We ran r2SCAN+rVV10 on a single Re adatom at an A-type step on Re(0001) (remark: this method missed its lab check on metal adatoms) and found that its adatom adsorption energy at the lower step edge, referenced to the isolated atom (negative if bound) is -7.656 eV.